DFT results

We ran DFT-r2SCAN on Al2 As4 Ba2 Mg1 (010) (space group C2/m) (slab thickness = 4.0 Å) and found that its calculated energy gap is 1.64 eV.
We ran HISS on the (110) surface of Ca4Au5In (space group P4/mmm) (5.0 Å film) and found that its calculated energy gap is 0.00 eV.